First-principles data

## vacant Ga site with added H near the interface between amorphous Al2O3 and the amorphous InGa3Zn2O8 beneath it, a-InGa3Zn2O8 side of interface 1, d = 2.2 Å
HSE06 results
remark: one site in one model; a metastable level; the glass itself may hold the carrier; the defect moves or rebonds away from this site; includes a wider rearrangement of the stack; this method missed its lab check
0/-1 trap level above the valence band edge of amorphous InGa3Zn2O8: 2.07 eV